DFT results

With DFT-LDA, we obtain for cubic UO2 a local spin moment on U of 1.60 μ_B. As measured, it has an ordered moment of 1.8 μB (fluorite, for U, 0 K). With BLYP, we obtain for UB2 in P6/mmm a local spin moment on U of 0.00 μ_B.